Calculated properties

RPBE predicts that a sheet of Bi3Tl2Pt4I3 (remark: doubtful) has a CBM depth below vacuum of 3.3 eV.
LDA gives Zr2Mo2C3N [R-3m] an electronic DOS in a window of about ±0.2 eV centered on the Fermi energy of 0.371 states/eV per atom.
PBE+D3(BJ) predicts that Hg3S2Se [C2] (biaxially strained by +2% in the (001) plane, cell otherwise fixed) (remark: doubtful) has a ΔE vs. the undeformed cell of 2.411 meV per atom.
rev-vdW-DF2 predicts that MgZnSSe [P3m1] (at 3 GPa) has a hole effective mass (harmonic mean over directions) of 0.393 m_e.